Calculated properties

Calculations on Br substituting for S in Np4SO3 (Pm-3m) (1 in 4) with HSE06 yield a net spin moment of the cell of 67.38 μB and a largest spin moment on one atom of 3.406 μB.